DFT results

| compound | symmetry | case | functional | substitution energy [eV] |
|---|---|---|---|---|
| Sn3Si11C2 | P3m1 | Mg substituting for Sn (site 1 of 3), 1 in 9 | GGA-PBEsol | -0.06 |